Simulation summary

Al2 In5 N7 in C2, No. 5 by rev-vdW-DF2 (remark: doubtful) => hole conductivity effective mass (directional harmonic mean) 0.230 m0
As1 O4 Sb1 in Pnna, No. 52 by DFT-PBE (remark: doubtful) => hole conductivity effective mass (directional harmonic mean) 1.655 m0